First-principles data

According to r2SCAN+rVV10, ScGe<sub>2</sub>SbTe<sub>5</sub> (P3m1, No. 156) has a ΔH<sub>f</sub> of -0.4 eV/atom.

At the PBEsol level, AlGa<sub>2</sub>N<sub>2</sub>Sb (P3m1, No. 156) shows a ΔH<sub>f</sub> of -0.5 eV/atom.

According to PBE+D3(BJ), GaAg<sub>6</sub>Sb (Pmm2, No. 25) (remark: doubtful: it includes the strain energy of another functional's geometry) has a ΔH<sub>f</sub> of 0.0 eV/atom.

At the LDA level, CuNiY (Imma, No. 74) (remark: doubtful: it includes the strain energy of another functional's geometry) shows a ΔH<sub>f</sub> of -0.3 eV/atom.

According to PBEsol+D3, CuKH<sub>2</sub>O<sub>2</sub> (C2, No. 5) (remark: doubtful: it includes the strain energy of another functional's geometry) has a ΔH<sub>f</sub> of -1.0 eV/atom.

According to r2SCAN, ReSTe (P6<sub>3</sub>mc, No. 186) (remark: doubtful: it includes the strain energy of another functional's geometry) has a ΔH<sub>f</sub> of 0.0 eV/atom.

According to WC, NbOS (Cmmm, No. 65) has a ΔH<sub>f</sub> of -1.8 eV/atom.

According to MACE-MPA-0 (machine-learned potential), Co<sub>7</sub>Mo<sub>3</sub>Ti<sub>3</sub> (R3m, No. 160) has a ΔH<sub>f</sub> of -0.2 eV/atom.

According to PBE, Fe3Al3Te4O4 (R3m) has a ΔH<sub>f</sub> of -0.6 eV/atom.

According to PET-OMAD-S (machine-learned potential), ordered Ge<sub>0.75</sub>Si<sub>0.25</sub> (P3m1, No. 156) has a ΔH<sub>f</sub> of 0.0 eV/atom.

According to revPBE, PbHfSi<sub>2</sub>O<sub>8</sub> (Pmmm, No. 47) (remark: doubtful: it includes the strain energy of another functional's geometry) has a ΔH<sub>f</sub> of -1.9 eV/atom.

According to LDA, SnWS<sub>3</sub>Te (P3m1, No. 156) (remark: doubtful: it includes the strain energy of another functional's geometry) has a ΔH<sub>f</sub> of -0.3 eV/atom.

According to LDA, NbMoCN (Pm, No. 6) has a ΔH<sub>f</sub> of -0.7 eV/atom.

According to LDA, ScYBN<sub>3</sub> (I4mm, No. 107) has a ΔH<sub>f</sub> of -1.1 eV/atom.

According to AM05, SnZrSr<sub>2</sub>O<sub>6</sub> (I4/m, No. 87) (remark: doubtful: it includes the strain energy of another functional's geometry) has a ΔH<sub>f</sub> of -2.9 eV/atom.

According to LAK, BiAuSr (P6<sub>3</sub>/mmc, No. 194) (remark: doubtful: it includes the strain energy of another functional's geometry) has a ΔH<sub>f</sub> of -0.7 eV/atom.

At the PET-OMAD-S (machine-learned potential) level, Ga<sub>2</sub>In<sub>4</sub>NSb<sub>5</sub> (P3m1, No. 156) shows a ΔH<sub>f</sub> of 0.1 eV/atom.

At the r2SCAN level, ZrHfN (Pmn2<sub>1</sub>, No. 31) (remark: doubtful: it includes the strain energy of another functional's geometry) shows a ΔH<sub>f</sub> of -1.4 eV/atom.

According to PBEsol, CuSnO2 (P4/nmm) has a ΔH<sub>f</sub> of -0.9 eV/atom.

According to r2SCAN, In<sub>7</sub>P<sub>4</sub>As<sub>2</sub>Sb (Cm, No. 8) (remark: doubtful: it includes the strain energy of another functional's geometry) has a ΔH<sub>f</sub> of -0.4 eV/atom.

At the r2SCAN level, Ba2AsTaO6 (P4/mmm) shows a ΔH<sub>f</sub> of -2.7 eV/atom.

According to PBE+D4, ordered GaTe<sub>0.75</sub>Se<sub>0.25</sub> (P-6m2, No. 187) (remark: doubtful: it includes the strain energy of another functional's geometry) has a ΔH<sub>f</sub> of -0.3 eV/atom.

At the PBE level, PdNi<sub>3</sub> (P6<sub>3</sub>/mmc, No. 194) shows a ΔH<sub>f</sub> of 0.0 eV/atom.

According to PBE, GeSi<sub>5</sub> (P3m1, No. 156) has a ΔH<sub>f</sub> of 0.0 eV/atom.